Compound, Symmetry, Case, Method, Remark, Density of states within about 0.4 eV of the Fermi level [states/eV per atom]
C49-TiSi2, -, "neutral titanium vacancy defect, 30-atom supercell", DFT-r2SCAN, -, 0.265
A15 V3Sn, -, -, MS2, doubtful, 1.089
Si3CGe2, #8, -, GFN1-xTB (tight binding), -, 0.115
CaCuP (calcium copper phosphide), #194, "neutral antisite copper on the phosphorus sublattice, 24-atom supercell", WC, -, 0.241
GeSiCSn, #156, "neutral tin vacancy defect, 36-atom supercell", LAK, -, 0.197
NiMg intermetallic, #221, "substitutional silver on the nickel site, site fraction 1/16", WC, -, 0.493
orthorhombic La2CuO4, -, "substitutional nitrogen on the oxygen site (6-fold site), doped with 6.25% nitrogen", DFT-r2SCAN, -, 0.166
Nb2Mo2SSe7, P3m1, "Te substituting for Se (site 5 of 7), 1 in 21", PBE+D3(BJ), -, 0.395